[r2SCAN with HSE06 band edges] AgZnPO4 (P21), Li on Zn's site, site 2a at 0.48 0.69 0.17, in equilibrium with the phases into which the crystal would decompose (remark: further charges may be stable): energy of defect formation with the Fermi level at the gap centre = 0.56 eV